First-principles data

We ran optB86b-vdW on r2SCAN geometries on a gold atom occupying a nickel lattice site in Al3Ni2 [P-3m1] (chemical potentials bounded by the elemental phases or spontaneous vacancy formation, competing compounds not considered) (remark: not checked against measurements) and found that its solution energy of Au under Ni-rich conditions, relative to bulk Au is 0.75 eV and its solution energy of Au under Al-rich conditions, relative to bulk Au is -0.80 eV.

We ran PBEsol on r2SCAN geometries on an excess Zn atom in borophosphosilicate glass with B/Si = 3/14 and P/Si = 2/14 (+1 charge state, Fermi level at the middle of the gap, averaged over supercells using the most stable site in each) (remark: not checked against measurements; the glass is a bond-switching model) and found that its incorporation energy with respect to bulk Zn is 1.59 eV and its solution energy referenced to the isolated Zn atom is 0.01 eV.

We ran PBEsol on r2SCAN geometries on Y on Si's site in RuSi [Pm-3m] (remark: not checked against measurements) and found that its Y impurity formation energy, referenced to bulk Y and bulk Si is 1.10 eV.

When the bound B–vacancy pair, with the vacancy on the C site, in ditantalum carbide [P-3m1] (B–Ta coordination number 6, E_f(V_C) included, reference states: rhombohedral α-B and elemental C) is calculated with RPBE on rescaled r2SCAN geometries (remark: not checked against measurements), the energy of solution ΔE_sol (ZPE not included) is 0.61 eV.

We ran r2SCAN on La on Ti's site in TiB2 [P6/mmm] (rich limits set by the pure elements or spontaneous vacancies, ignoring other compounds) (remark: not checked against measurements; may not be converged with the cell's size) and found that its solution energy of La under Ti-rich conditions, relative to bulk La is 7.57 eV and its solution energy of La under B-rich conditions, relative to bulk La is 4.21 eV.

We ran RPBE on r2SCAN geometries on a beryllium atom occupying a nitrogen lattice site in tungsten mononitride [Pm-3m] (remark: not checked against measurements) and found that its dissolution energy of Be with bulk Be and N2 as reference states is 1.50 eV.

When a zirconium atom occupying a silicon lattice site in niobium disilicide [P6222] is calculated with optB86b-vdW on r2SCAN geometries (remark: not checked against measurements), the Zr impurity formation energy, referenced to bulk Zr and bulk Si is 1.75 eV.

When one He atom in vitreous GeSe (min.-energy site, 1 cell, d(center–nearest atom) = 2.89 Å in pristine glass, min. contact d(He···Se) = 2.93 Å) is calculated with r2SCAN on r2SCAN+rVV10 geometries (remark: not checked against measurements; a learned potential made the glass), the solution energy (relative to the free gas, negative if bound) is 0.12 eV.